Computed values

Calculations on a single Ir adatom at a close-packed step of Cu(100) with PBEsol (remark: the adatom is metastable, as it's lower once it enters or rearranges the surface) yield an energy at the step's foot relative to the terrace of -0.665 eV.
With rev-vdW-DF2 on r2SCAN+rVV10 geometries, we obtain for one Ne atom in non-crystalline Si4O5N2 (passing through a ring of 7 Si, 3 N and 4 O at one periodic cell's bottleneck, centred 2.2 Å from the nearest atom of the undisturbed structure, closest contact 2.40 Å between Ne of the gas and O of the glass) (remark: not checked against measurements; a learned potential made the glass) a barrier to permeation (highest point of the easiest path through the glass, relative to the free gas) of 0.48 eV and a barrier to diffusion (highest point of the easiest path through the glass, relative to the lowest site) of 0.57 eV.
With rev-vdW-DF2//r2SCAN+rVV10, we obtain for NEt3 adsorbed on amorphous HfO2 with 6.7 OH per nm² (coverage 0.84 per nm², intact) (remark: not checked against measurements; one small patch, and a learned potential made the glass) an adsorption energy (negative if bound) of -0.85 eV.
With ωB97X-D3(BJ), we obtain for gaseous GaMe3(NH3)⁻ (doublet, in loosely held pieces, anion of: amminetrimethylgallium) (remark: the ion is at best metastable) a Hirshfeld charge on the Ga atom of 0.04 e and a Hirshfeld spin population on the Ga atom of 0.73.
Calculations on an In atom (bonded to 5 O; 3.26 Å from the defect) at interstitial H (charge -1; as a hydroxyl; nearest metals Ga at 2.5 Å, In at 2.6 Å, In at 2.9 Å, Ga at 2.9 Å and In at 3.0 Å) in low-density amorphous InGaZnO4 (5.24 g/cm³) with r2SCAN (remark: such values missed their lab check, which had only other elements; a learned potential made the glass; metals trap two of the electrons, and in HSE06 such forms are almost never as stable as charge +1; includes a lasting rearrangement of the glass) yield a quadrupole coupling C_Q of ¹¹⁵In of 142 MHz and a field-gradient asymmetry η of 0.41.
Calculations on polar orthorhombic (Pca21) HfO2 with Sr on 6.25% of the cation sites and compensating vacancies on 3.12% of the O sites ((111) film at -2% biaxial strain, one quasi-random Hf30Sr2O62 cell, single domain, axis 1 the long one and 3 along the polarization as counted from fluorite) with LDA (remark: not checked against measurements) yield an elastic constant C11 of 408 GPa, an elastic constant C22 of 380 GPa, an elastic constant C33 of 373 GPa, an elastic constant C23 of 133 GPa, an elastic constant C13 of 148 GPa and an elastic constant C12 of 176 GPa.
With rev-vdW-DF2, we obtain for the reaction SiH2I* → SiH2* + I* on Mo(110) (remark: the saddle is mainly another motion than the bond's breaking) a Si-I distance in the transition state (breaking bond) of 2.50 Å, a magnitude of the transition state's imaginary frequency (rigid slab) of 30 cm-1, a net Bader charge on the adsorbate in the transition state of -0.45 e and a zero-point correction to the forward barrier of -0.01 eV.
With ωB97M-V/SMD//B3LYP-D4 with no outer waters, we obtain for aqueous [Zn(HO2)(OH)(H2O)3] (distorted trigonal bipyramidal, singlet, ligand bound by 1 O, protonated at O; ligand, in any protonation state: peroxide) a Wiberg bond order from Zn to the ligand's O of 0.20, a Wiberg bond order from Zn to hydroxide of 0.25, a lowest Wiberg bond order from Zn to water of 0.07 and a highest Wiberg bond order from Zn to water of 0.10.
With PBE0-D3(BJ)//ωB97X-D3(BJ), we obtain for the reactant complex of the gas-phase abstraction Ir(EtCp)(chd) + OH → Ir(cyclo[C(CH2CH2)CHCHCHCH])(chd) + H2O (doublet; chd: 1,3-cyclohexadiene) (remark: not checked against measurements) an enthalpy at 298 K relative to the separated reactants of -61.0 kJ/mol.
Calculations on an O atom (bonded to 1 In and 2 Ga; 3.60 Å from the defect) at interstitial H (charge -1; as a hydroxyl; nearest metals In at 2.7 Å, In at 2.7 Å, In at 3.0 Å, In at 3.3 Å and In at 3.5 Å) in In-Ga-Zn oxide (amorphous, 3:1:1 metal atomic ratio) with r2SCAN (remark: not checked against measurements; a learned potential made the glass; it may ionize in a larger cell; metals trap two of the electrons, and in HSE06 such forms are almost never as stable as charge +1; without the cell's charged background, about 0.2 eV higher per unit of positive charge; with the core hole its sign may differ) yield an initial-state O 1s binding-energy shift (relative to its element's mean in the defect-free film) of 0.07 eV and an initial-state O 1s binding-energy shift (relative to the same atom without the defect) of 0.02 eV.
Calculations on benzene adsorbed on bare cubic TaN(100), distorted (coverage 0.65 per nm², intact) with r2SCAN+rVV10 (remark: the thin slab distorts; the surface is metastable, as it has a lower form) yield a net Bader charge on the adsorbate of -0.97 e and a work function change on adsorption of -0.07 eV.
With r2SCAN + T-matrix and Boltzmann transport, we obtain for interstitial C in cubic BAs (F-43m) (charge +1, 1 unpaired electron, no free-carrier scattering, 1e20 defects/cm³, 300 K, relaxation-time approximation) (remark: this method missed its lab check on dopants that give free carriers; leaves out scattering by the defect's spin or reorientation) a phonon frequency (below which 50% of the heat is carried) of 4.0 THz and a phonon mean free path (below which 50% of the heat is carried) of 160 nm.
With r2SCAN-D4//ωB97X-D3(BJ), we obtain for the gas-phase EI fragmentation pathway IrO2H + e⁻ → IrO2 + H⁺ + 2e⁻ (remark: not checked against measurements) a thermochemical threshold energy at 0 K of 17.29 eV.
Calculations on the gas-phase dissociative electron attachment e⁻ + TaO(OH)2 → TaO(OH) + OH⁻ with PBE0-D3(BJ)//ωB97X-D3(BJ) (remark: not checked against measurements) yield a thermochemical threshold energy at 0 K of 3.91 eV.
With transition-state theory on optB88-vdW//r2SCAN+rVV10, we obtain for the reaction [C2H3O2]* + MoO2Cl2 → Cl* + [C2H3O2]MoO2Cl at a full inhibitor layer of acetic acid (bound by AcOH + OH* → C2H3O2* + H2O; 3.4 per nm²), less one molecule per cell, on amorphous WO3 with 4.1 OH/nm² (model of the native oxide on W) (10 Pa gas pressure, 1.46 nm² cell) (remark: not checked against measurements; from a constrained structure, not a true saddle; one patch of a glass that a learned potential made; with estimated vibrations) a log10 of the net rate per site in s⁻¹, ignoring competing reactions (250 °C) of -12.1, a log10 of the net rate per site in s⁻¹, ignoring competing reactions (400 °C) of -9.5 and a log10 of the net rate per site in s⁻¹, ignoring competing reactions (550 °C) of -7.8.
Calculations on the aqueous cleavage of the Si-O bond of SiF2-O in the ring SiF2O(SiH2O)2 (a cluster model of strained SiO2) by F⁻ (3 further explicit waters, etchant at 1 mol/L, associative path) with ωB97M-V/C-PCM//B3LYP-D4 (remark: this method missed its lab check; in ωB97M-V/SMD it lies below a neighboring minimum, so is no barrier from that side) yield a Gibbs energy of the first transition state relative to the separated reactants (Si-F forms, 25 °C) of 12.8 kJ/mol.